According to GGA-PBEsol, Ce₂AgAuSi₂ [#156] (ε = -4.5% along [1-100], all other strain components zero) has an avg. NN distance r_NN of 2.628 Å, a min. Au–1NN distance of 2.417 Å and a maximum distance from Au to its first-shell neighbors of 2.454 Å.
According to r2SCAN meta-GGA, MgCu5Sn [P4/mmm] (on the lattice of MgPt5Sn) has an avg. NN distance r_NN of 2.729 Å and a Cu-site bond distance averaged over the first neighbor shell of 2.751 Å.
At the r2SCAN meta-GGA level, ordered In₀.₄Al₀.₆P [#160] (+1.5% biaxial strain parallel to (10-10), zero out-of-plane strain) shows an avg. NN distance r_NN of 2.433 Å, a min. P–1NN distance of 2.380 Å and a maximum distance from P to its first-shell neighbors of 2.592 Å.
At the r2SCAN+D3(BJ) level, 1T''-VTe2 [C2/m] (+3.6% shear strain between [100] and [010]) shows an avg. NN distance r_NN of 2.610 Å, a min. V–1NN distance of 2.540 Å and a maximum distance from V to its first-shell neighbors of 2.783 Å.
At the GGA-PBEsol level, Pt2Ni [Cmcm] (on the lattice of Ir2Ni) shows an avg. NN distance r_NN of 2.595 Å and a mean distance d_avg of the 12 nearest atoms from the Pt site of 2.641 Å.
At the r2SCAN meta-GGA level, SrCaIrAuIn₄ [#1] (+2% biaxial strain parallel to (001), zero out-of-plane strain) shows an avg. NN distance r_NN of 2.866 Å, a min. Sr–1NN distance of 3.104 Å and a maximum distance from Sr to its first-shell neighbors of 3.710 Å.
At the r2SCAN meta-GGA level, Sc₂MnCuSi₄ [#38] (+2.4% biaxial strain parallel to (001), zero out-of-plane strain) shows an avg. NN distance r_NN of 2.497 Å, a min. Si–1NN distance of 2.388 Å and a maximum distance from Si to its first-shell neighbors of 3.090 Å.
At the GGA-PBEsol level, SrB6 [Pm-3m] (on the lattice of CaB6) shows an avg. NN distance r_NN of 1.864 Å and a mean distance d_avg of the 24 nearest atoms from the Sr site of 3.037 Å.
According to r2SCAN meta-GGA, AgCO3 [R-3c] (+3% biaxial strain in the (0001) plane, other dimensions held) has an avg. NN distance r_NN of 1.504 Å, a min. Ag–1NN distance of 2.359 Å and a maximum distance from Ag to its first-shell neighbors of 2.359 Å.
According to r2SCAN meta-GGA, Y₆PdIn₂ [#189] (strained +1.2% in shear between [1-100] and [11-20]) has an avg. NN distance r_NN of 3.112 Å, a min. Pd–1NN distance of 2.884 Å and a maximum distance from Pd to its first-shell neighbors of 2.896 Å.
At the r2SCAN meta-GGA level, Ti₅Ta [#189] (ε = +2.4% along [0001], all other strain components zero) shows an avg. NN distance r_NN of 2.916 Å, a min. Ta–1NN distance of 2.931 Å and a maximum distance from Ta to its first-shell neighbors of 2.932 Å.
At the r2SCAN meta-GGA level, ε-titanium monoxide (+1.5% biaxial strain parallel to (0001), zero out-of-plane strain) shows an avg. NN distance r_NN of 2.027 Å, a min. Ti–1NN distance of 1.982 Å and a maximum distance from Ti to its first-shell neighbors of 2.116 Å.
At the r2SCAN meta-GGA level, FeSbP [#31] (in the RuSbP lattice) shows an avg. NN distance r_NN of 2.421 Å and a mean distance d_avg of the 6 nearest atoms from the Fe site of 2.503 Å.
According to r2SCAN+D3(BJ), C6H7N3O3 [P21/c] (+1.6% biaxial strain in the (001) plane, other dimensions held) has an avg. NN distance r_NN of 1.130 Å, a min. N–1NN distance of 1.027 Å and a maximum distance from N to its first-shell neighbors of 1.036 Å.
At the r2SCAN+rVV10 level, ordered SnSe₁.₅Te₀.₅ [#187] (in the Ti₂Se₃Te lattice) shows an avg. NN distance r_NN of 2.774 Å and a mean distance d_avg of the 6 nearest atoms from the Sn site of 2.775 Å.
At the GGA-PBEsol level, iron trifluoride (FeF₃) [#221] (up-down-up-down spin configuration) shows an avg. NN distance r_NN of 1.925 Å.
At the HSE06 hybrid DFT level, Na₂BePbP₂ [#156] (-3% biaxial strain parallel to (0001), zero out-of-plane strain) shows an avg. NN distance r_NN of 2.549 Å, a min. Pb–1NN distance of 2.584 Å and a maximum distance from Pb to its first-shell neighbors of 2.584 Å.
At the HSE06+D3 level, Ge₂S₃H₂ [#148] (+1.5% biaxial strain parallel to (0001), zero out-of-plane strain) shows an avg. NN distance r_NN of 1.820 Å, a min. H–1NN distance of 1.520 Å and a maximum distance from H to its first-shell neighbors of 1.527 Å.
According to r2SCAN+D3(BJ), CaAsS₃ [#148] (in the CaPS₃ lattice) has an avg. NN distance r_NN of 2.284 Å and a mean distance d_avg of the 4 nearest atoms from the As site of 2.218 Å.
According to HSE06 hybrid DFT, Ba₂ScBiPb₂O₉ [#65] (in the Ba₂ScBiTi₂O₉ lattice) has an avg. NN distance r_NN of 2.113 Å and a mean distance d_avg of the 6 nearest atoms from the Pb site of 2.019 Å.
At the r2SCAN meta-GGA level, Li8SnGeO8 [Amm2] (+4.5% shear strain between [010] and [001]) shows an avg. NN distance r_NN of 1.879 Å, a min. Ge–1NN distance of 1.768 Å and a maximum distance from Ge to its first-shell neighbors of 1.783 Å.
At the HSE06 hybrid DFT level, Cd₂CrAl₃O₈ [#166] (strained +3.38% in shear between [11-20] and [0001]) shows an avg. NN distance r_NN of 1.959 Å, a min. Cr–1NN distance of 2.001 Å and a maximum distance from Cr to its first-shell neighbors of 2.025 Å.
At the HSE06 hybrid DFT level, NaScAs₂O₇ [#5] (+2% biaxial strain parallel to (001), zero out-of-plane strain) shows an avg. NN distance r_NN of 1.783 Å, a min. As–1NN distance of 1.673 Å and a maximum distance from As to its first-shell neighbors of 1.767 Å.
At the HSE06 hybrid DFT level, Si3Ge5 [R3m] (+3% biaxial strain in the (0001) plane, other dimensions held) shows an avg. NN distance r_NN of 2.436 Å, a min. Ge–1NN distance of 2.423 Å and a maximum distance from Ge to its first-shell neighbors of 2.486 Å.
According to r2SCAN meta-GGA, A15 Ta₃Au [#223] (-3% biaxial strain parallel to (111), zero out-of-plane strain) has an avg. NN distance r_NN of 2.629 Å, a min. Ta–1NN distance of 2.556 Å and a maximum distance from Ta to its first-shell neighbors of 3.196 Å.
At the GGA-PBEsol level, Au₂GaSe₃ [#9] (in the Au₂GaTe₃ lattice) shows an avg. NN distance r_NN of 2.503 Å and a mean distance d_avg of the 4 nearest atoms from the Se site of 2.718 Å.
At the GGA-PBEsol level, UCoAl4 [P-62m] (+3% uniaxial strain along [0001], other dimensions held) shows an avg. NN distance r_NN of 2.563 Å, a min. Co–1NN distance of 2.333 Å and a maximum distance from Co to its first-shell neighbors of 2.738 Å.
At the HSE06 hybrid DFT level, Sn₄CdSe₂Te₃ [#160] (in the Pb₄CdSe₂Te₃ lattice) shows an avg. NN distance r_NN of 2.970 Å and a mean distance d_avg of the 6 nearest atoms from the Sn site of 3.176 Å.
At the r2SCAN meta-GGA level, Hf4CN [I-4m2] (on the lattice of Ti4CN) shows an avg. NN distance r_NN of 2.094 Å and a mean distance d_avg of the 3 nearest atoms from the Hf site of 2.114 Å.
At the HSE06 hybrid DFT level, Rb₄BeAsP [#160] (in the Cs₄BeAsP lattice) shows an avg. NN distance r_NN of 2.941 Å and a Rb-site bond distance averaged over the first neighbor shell of 4.117 Å.
According to r2SCAN+D3(BJ), C₁₀H₆Br₂AgI₄N₂ [#2] (in the C₁₀H₆Br₂CuI₄N₂ lattice) has an avg. NN distance r_NN of 1.474 Å and a mean distance d_avg of the 2 nearest atoms from the Ag site of 2.141 Å.
At the r2SCAN meta-GGA level, Zr₃Se [#63] (ε = +4.5% along [010], all other strain components zero) shows an avg. NN distance r_NN of 2.821 Å, a min. Se–1NN distance of 2.781 Å and a maximum distance from Se to its first-shell neighbors of 3.100 Å.